First-principles data

| compound | symmetry | method | net moment [μB per atom] |
|---|---|---|---|
| FePO4 (ferric orthophosphate) | C222_1, No. 20 | r2SCAN+U | 0.0 |
| Zn3Sc2N4 | R-3m, No. 166 | DFT-r2SCAN | 0.0 |